Calculated properties

DFT (r2SCAN) predicts that diffusion of interstitial Na in zinc-blende BN (q=+1) has a migration barrier (in all three dimensions) of 1.76 eV. DFT (r2SCAN) predicts that diffusion of interstitial O in 4H-SiC (q=-2) (remark: this method missed its lab check) has a migration barrier (within the (0 0 1) plane) of 2.98 eV. DFT (r2SCAN) predicts that migration of the N_S–V_S pair in zinc-blende ZnS (q=-1) (remark: The lowest form's or the saddle's largest moves, in the smaller cell and then in HSE06, add up to over 0.8 Å, so HSE06's value is less sure) has a migration barrier (in all three dimensions) of 3.35 eV and a top of the highest hop in which the guest moves of 3.35 eV. hybrid DFT (HSE06) predicts that diffusion of interstitial Co in zinc-blende GaP (q=+1, unpaired electrons: 2) has a migration barrier (in all three dimensions) of 0.67 eV. DFT (r2SCAN) predicts that Ga migration by the vacancy mechanism in Al2O3 [C2/m] (θ-phase, on Al's site, paired with a vacancy of Al, charge -3) has a migration barrier (along [0 1 0]) of 2.56 eV, a top of the highest hop in which the guest moves of 2.56 eV, a upper bound on the migration barrier (within the (1 0 0) plane) of 2.80 eV and a upper bound on the migration barrier (in all three dimensions) of 2.99 eV. RPA+ on r2SCAN's orbitals predicts that diffusion of interstitial H in fluorite-type CaF2 (q=-1) (remark: this method missed its lab check) has a migration barrier (in all three dimensions) of 0.63 eV. RPA+ on r2SCAN's orbitals predicts that diffusion of interstitial W in wurtzite AlN (q=+2, unpaired electrons: 2) (remark: this method missed its lab check) has a migration barrier (within the (0 0 1) plane) of 2.10 eV. DFT (r2SCAN) predicts that diffusion of interstitial Sn in zircon-type HfSiO4 (q=+4) has a migration barrier (along [0 0 1]) of 1.38 eV and a upper bound on the migration barrier (in all three dimensions) of 2.01 eV. DFT (r2SCAN) gives migration of the N_Si–V_Si pair in diamond-cubic Si (q=0, unpaired electrons: 1) (remark: The program warned of excitonic_instability at the lowest form or on the highest hop, so an electronic state may not be the lowest) a migration barrier (in all three dimensions) of 3.08 eV and a top of the highest hop in which the guest moves of 3.08 eV. hybrid DFT (HSE06) predicts that V migration by the interstitial mechanism in Ge [Fd-3m] (diamond-cubic, charge +2, unpaired electrons: 3) has a migration barrier (in all three dimensions) of 1.07 eV. hybrid DFT (HSE06) gives diffusion of interstitial Ru in α-quartz GeO2 (q=+2, unpaired electrons: 2) (remark: If the spin changes on the way, to 4 unpaired electrons, the barrier in r2SCAN could be as low as 0.44 eV; If the spin changes on the way, to 4 unpaired electrons, the barrier in HSE06 could be as low as 0.42 eV) a migration barrier (along [0 0 1]) of 0.64 eV. hybrid DFT (HSE06) predicts that Ca migration by the interstitial mechanism in ZrO2 (monoclinic, charge +2) (remark: this method missed its lab check) has a migration barrier (within the (-1 0 2) plane) of 2.09 eV. RPA+ on r2SCAN's orbitals predicts that diffusion of interstitial Au in polar orthorhombic HfO2 (q=-1) (remark: In r2SCAN a form with the displaced host atom further from the guest, or the host further rearranged, lies up to 0.1 eV below the lowest compact form; this method missed its lab check) has a migration barrier (along [0 0 1]) of 1.36 eV. DFT (r2SCAN) gives diffusion of interstitial Cl in wurtzite BeO (q=-1) a migration barrier (in all three dimensions) of 2.04 eV. DFT (r2SCAN) predicts that diffusion of interstitial Si in wurtzite GaN (q=+4) (remark: In r2SCAN another form that isn't compact lies up to 0.1 eV below the one that the barrier counts from) has a migration barrier (within the (0 0 1) plane) of 1.90 eV and a upper bound on the migration barrier (in all three dimensions) of 2.04 eV. HSE06 on a learned potential's paths gives migration of the O vacancy in pyrochlore Lu2Sn2O7 (ion charge: -2, path: the easiest) a migration barrier of 0.73 eV. RPA+ on HSE06's orbitals gives diffusion of interstitial Cu in orthorhombic YF3 (q=+1) (remark: this method missed its lab check) a migration barrier (along [0 1 0]) of 0.74 eV. RPA+ on HSE06's orbitals predicts that diffusion of interstitial S in zinc-blende AlAs (q=-2) (remark: r2SCAN's value in the smaller cell, where this and the later corrections are taken, differs from the larger cell's by 0.24 eV) has a migration barrier (in all three dimensions) of 1.44 eV. hybrid DFT (HSE06) gives Cu migration by the interstitial mechanism in In2O3 (bixbyite, charge +1) (remark: this method missed its lab check) a migration barrier (in all three dimensions) of 0.30 eV. hybrid DFT (HSE06) gives Zr migration by the interstitial mechanism in SiGe [F-43m] (ordered zinc-blende, charge +1, unpaired electrons: 3) (remark: If the spin changes on the way, to 1 unpaired electrons, the barrier in r2SCAN could be as low as 1.99 eV; If the spin changes on the way, to 1 unpaired electrons, the barrier in HSE06 could be as low as 2.05 eV) a migration barrier (in all three dimensions) of 2.47 eV. DFT (r2SCAN) predicts that diffusion of interstitial Zn in orthorhombic Si2N2O (q=0) has a migration barrier (along [0 0 1]) of 0.47 eV. RPA+ on r2SCAN's orbitals predicts that Cr migration by the interstitial mechanism in BAs (zinc-blende, charge +1, unpaired electrons: 5) (remark: this method missed its lab check) has a migration barrier (in all three dimensions) of 1.69 eV. RPA+ on HSE06's orbitals gives diffusion of interstitial Ar in bixbyite Y2O3 (q=0) (remark: this method missed its lab check) a migration barrier (in all three dimensions) of 1.88 eV. r2SCAN on a learned potential's paths gives migration of the O vacancy in orthorhombic LaYO3 [Pnma, No. 62] (ion charge: -2, path: the easiest) a migration barrier of 0.45 eV.